Computed values

LaB6 in Pm-3m | PET-MAD-S 1.6 (machine-learned potential) | formation energy from the elements -0.61 eV atom⁻¹ [experimental value: formation enthalpy = -400.4 kJ/mol, or -0.5928 eV/atom (298 K, solution calorimetry in Pt)]
RbZnBr3 in No. 194 | PBEsol | formation energy from the elements -1.34 eV atom⁻¹
hexagonal NiSe in P63/mmc | r2SCAN | formation energy from the elements -0.27 eV atom⁻¹ [experimental value: NiSe (phase not stated): formation enthalpy = -14.1 kcal/mol (298 K)]
zircon-type ErVO4 | PBE | formation energy from the elements -2.87 eV atom⁻¹
ordered AlP0.5As0.5 in No. 160 | rSCAN (remark: doubtful: it includes the strain energy of another functional's geometry) | formation energy from the elements -0.69 eV atom⁻¹
YLuTa2O8 in No. 3 | PBEsol (remark: doubtful: it includes the strain energy of another functional's geometry) | formation energy from the elements -3.29 eV atom⁻¹
ZrSnSe4 in No. 10 | PBE+D3(BJ) | formation energy from the elements -0.79 eV atom⁻¹
RuRhCoAl3 in No. 38 | MACE-MPA-0 (machine-learned potential) | formation energy from the elements -0.80 eV atom⁻¹
Al5GaTe3Se3, 2D form | PET-OMat-S (machine-learned potential) | formation energy from the elements -0.53 eV atom⁻¹
Mg4ZnCdO6 in C2/m | PBEsol | formation energy from the elements -2.25 eV atom⁻¹
Y2OTe2 in No. 187 | LDA (remark: doubtful: it includes the strain energy of another functional's geometry) | formation energy from the elements -1.98 eV atom⁻¹
NbWSe2Te2 in No. 187 | PBE+rVV10L (remark: doubtful: it includes the strain energy of another functional's geometry) | formation energy from the elements -0.42 eV atom⁻¹